Simulation summary

Formula	Case	Method	Remark	Segregation energy from substitutional solution in bulk iridium (negative when the solute is bound) [eV]
chlorine at the Σ7 (321)[-111] symmetric tilt grain boundary in fcc iridium	substituting for Ir 1.4 Å from the boundary plane, one solute atom per 0.83 nm²	r2SCAN	this method missed its lab check	-1.46